Simulation summary

formula  symmetry  case  method  result
Mn2Ge3O8  C2/m  (31-1) surface  r2SCAN+U  specific surface energy 0.93 J/m^2
CdAlSbS  #160  -  r2SCAN+rVV10, without spin-orbit coupling, over all directions  electron band mass 0.18 m₀